First-principles data

At the PBEsol+DMFT level, spinel CuRh2S4 shows a max. long-lived d moment (PM state) of 0.052 μ_B, an instantaneous d-shell moment (maximum over sites) of 1.193 μ_B and a mass enhancement m*/m of 1.026.